DFT results

CeMg (space group Pm-3m), +1.6% uniaxial strain along [001] by PW91 -> Fermi-surface average of v<sub>F</sub> 0.807 10⁵ m/s, E(ε) − E(0) 0.486 meV atom⁻¹, uniaxial tensile stress (negative in compression) 0.320 GPa
NiAg<sub>2</sub> (space group I4/mmm) by LAK -> Fermi-surface average of v<sub>F</sub> 5.340 10⁵ m/s
hexagonal close-packed lead by LDA (remark: doubtful) -> Fermi-surface average of v<sub>F</sub> 10.88 10⁵ m/s
dhcp aluminum (space group P6<sub>3</sub>/mmc), started as P63/mmc by r2SCAN (remark: doubtful) -> Fermi-surface average of v<sub>F</sub> 13.77 10⁵ m/s